Computed values

According to r2SCAN meta-GGA, a Zn atom (bonded to 4 O; 3.90 Å from the defect) at an O vacancy (charge 0; the missing O was bonded to 4 Zn; nearest metals Zn at 1.5 Å, Zn at 1.5 Å, Zn at 1.9 Å, Zn at 2.4 Å and Zn at 3.4 Å) in amorphous Ga-Zn oxide (Ga:Zn = 1:5) (remark: such values missed their lab check; a learned potential made the glass) has a quadrupole coupling C_Q of ⁶⁷Zn of -17.5 MHz and a field-gradient asymmetry η of 0.63.